Computed values

According to HSE06 ΔSCF on r²SCAN+rVV10 geometries, a C atom (bonded to 2 H and 2 C) of intact adsorbed (3-aminopropyl)triethoxysilane on dried amorphous SiO$_2$ substrate with exposed, strained silicon sites and 1.4 × 10¹⁴ free OH groups per cm² (adsorption density 0.69 nm⁻²) (remark: not checked against measurements; one small patch, and a learned potential made the glass; the surface is metastable, as it has a lower form) has a core-level C 1s binding-energy shift (relative to C bonded to 2 H and 2 C in gaseous APTES) of 0.87 eV.
According to r²SCAN ΔSCF on r²SCAN+rVV10 geometries, a C atom (bonded to N and 3 C; one of 2 alike) of intact adsorbed W(NtBu)2(NMe2)2 on amorphous Al$_2$O$_3$ bearing 7.2 OH groups per square nanometer (adsorption density 0.45 nm⁻²) (remark: not checked against measurements; one small patch, and a learned potential made the glass; the surface is metastable, as it has a lower form; at best metastable, as a reacted form is lower) has a core-level C 1s binding-energy shift (relative to C bonded to N and 3 C in gaseous W(NtBu)2(NMe2)2) of 0.09 eV, an initial-state part of the C 1s shift (relative to C bonded to N and 3 C in gaseous W(NtBu)2(NMe2)2) of 0.63 eV and a final-state (screening) part of the C 1s shift (relative to C bonded to N and 3 C in gaseous W(NtBu)2(NMe2)2) of -0.54 eV.
According to r²SCAN ΔSCF on r²SCAN+rVV10 geometries, a C atom (in CH3; bonded to 3 H, and to 3 W of the surface) of the adsorbed product of the step SiMe3* → SiMe2* + Me* (earlier: SiMe3(NMe2) dissociates at its bond to NMe2) on clean W(110) (adsorption density 0.88 nm⁻²) (remark: not checked against measurements; the product may have lower forms) has a core-level C 1s binding-energy shift (relative to C bonded to 3 H and Si in gaseous SiMe3(NMe2), after adding the adsorbate-free surface's work function) of -0.22 eV.
At the HSE06 ΔSCF on r²SCAN+rVV10 geometries level, a C atom (in C8H20N2OTa; bonded to 3 H and C; C-C 1.52 Å; one of 2 alike) of the adsorbed product of the step O-Ta(NtBu)(NEt2)2* + H2O → O-Ta(NtBu)(NEt2)(OH)* + HNEt2 (earlier: Ta(NtBu)(NEt2)3 binds at O-H and loses NEt2 as HNEt2) on hydroxylated (-111) surface of monoclinic HfO$_2$ with 2.3 terminal and 2.3 bridging OH groups per nm² (adsorption density 0.76 nm⁻²) (remark: not checked against measurements; the product may have lower forms) shows a core-level C 1s binding-energy shift (relative to C bonded to 3 H and C in gaseous Ta(NtBu)(NEt2)3, C-C 1.53 Å) of 0.55 eV.
According to PBEsol ΔSCF on r²SCAN+rVV10 geometries, a C atom (in C6H16HfN2; bonded to 3 H and N; one of 2 alike) of the adsorbed product of the step O-H* + O-Hf(NEtMe)3* → (O)2Hf(NEtMe)2* + HNEtMe (earlier: Hf(NEtMe)4 binds at O-H and loses NEtMe as HNEtMe) on monoclinic ZrO$_2$(001) hydroxylated to 7.5 bridged OH groups/nm² (adsorption density 0.93 nm⁻²) (remark: not checked against measurements; the product may have lower forms) has a C 1s CLS referenced to C bonded to 3 H and N in free Hf(NMeEt)4, average of 4 like atoms of -0.13 eV.
According to r²SCAN ΔSCF on r²SCAN+rVV10 geometries, a C atom (bonded to H and C, and to 3 Ru of the surface) of intact adsorbed dicobalt hexacarbonyl tert-butylacetylene on bare Ru(0001) (coverage 0.63 per nm²) (remark: not checked against measurements; partly dissociated, with a bond stretched by over 18%) has a core-level C 1s binding-energy shift (relative to C bonded to H, C and 2 Co in gaseous CCTBA, after adding the adsorbate-free surface's work function) of -1.16 eV, an initial-state part of the C 1s shift (relative to C bonded to H, C and 2 Co in gaseous CCTBA, after adding the adsorbate-free surface's work function) of 1.14 eV and a final-state (screening) part of the C 1s shift (relative to C bonded to H, C and 2 Co in gaseous CCTBA, after adding the adsorbate-free surface's work function) of -2.30 eV.
At the PBEsol ΔSCF on r²SCAN+rVV10 geometries level, a C atom (in CHO2; bonded to H and 2 O) of reacted HCOOH (split into CHO2 (on Zn) and H (on O)) on hydroxylated wurtzite ZnO(10-10), with 3.0 terminal OH, 3.0 bridging OH and 3.0 H2O per nm² (coverage 0.75 per nm²) (remark: not checked against measurements; other products may be lower; less sure, as electrons probably drifted into a level that the hole pulls down) shows a ΔBE(C 1s) vs. C bonded to H and 2 O in HCOOH(g) of -2.68 eV.
According to HSE06 ΔSCF on r²SCAN geometries, interstitial C next to interstitial F in 4H-SiC (P63mc) (4H polytype, charge -3, atom: C with 1 C at 1.49 Å and 4 Si at 1.71 to 2.18 Å, part of the defect) (remark: such values missed their lab check) has a C 1s core-level shift with respect to the site-averaged pristine bulk value of -3.17 eV.